r²SCAN gives the O(i)–Mo(In) pair in bixbyite indium sesquioxide (No. 206) (charge +1, on the In site with 6 O at 2.13 to 2.23 Å) a mean Bader charge per atom for 2 In atoms lying 2.9 Å from the defect center of 1.96 e, a net Bader charge of one indium atom located 3.2 Å from the centre of the defect of 1.94 e, a mean Bader charge per atom for 2 O atoms lying 3.2 Å from the defect center of -1.25 e, a mean Bader charge per atom for 3 O atoms lying 3.4 Å from the defect center of -1.27 e, a net Bader charge of one oxygen atom located 3.6 Å from the centre of the defect of -1.28 e and a net Bader charge of one indium atom located 3.8 Å from the centre of the defect of 1.93 e.

r²SCAN gives the V(P)–C(P) pair in cubic indium(III) phosphide (No. 216) (charge 0) a net Bader charge of one indium atom located 1.6 Å from the centre of the defect of 0.82 e, a net Bader charge of one indium atom located 3.0 Å from the centre of the defect of 0.90 e, a q_Bader(In) for one atom 3.1 Å from the defect center (lower of 2 distinct values at this distance) of 0.56 e, a q_Bader(In) for one atom 3.1 Å from the defect center (higher of 2 distinct values at this distance) of 0.90 e, a net Bader charge of one phosphorus atom located 3.4 Å from the centre of the defect of -0.82 e and a net Bader charge of one indium atom located 3.5 Å from the centre of the defect of 0.72 e.